DFT results

| compound | case | theory | remark | ¹⁷O quadrupole coupling C_Q (eQV_zz/h) [MHz] |
|---|---|---|---|---|
| amorphous InGaZnO4 of low density (5.24 g/cm³) | O atom (bonded to 1 In, 1 Ga and 1 Zn at 1.82 to 2.11 Å) (the higher in coupling of 2 such), defect-free, quenched sample 1 | LAK on r2SCAN geometries | such values missed their lab check; a learned potential made the glass | 4.31 |